Calculated properties

According to PBEsol, on the structure from r2SCAN+rVV10, of the electrons alone, Tl3PbF5 (P4/nmm, no. 129) has a refractive index in PBEsol of 2.064 and a birefringence in PBEsol of 0.102.
At the PBEsol, on the structure from HSE06+D3, of the electrons alone level, LiAuCl2 (R-3m, no. 166) shows a refractive index in PBEsol of 2.081 and a birefringence in PBEsol of 0.218.
According to PBEsol, on the structure from r2SCAN+rVV10, of the electrons alone, KAuH2 (I4/mcm, no. 140) has a refractive index in PBEsol of 2.454 and a birefringence in PBEsol of 0.266.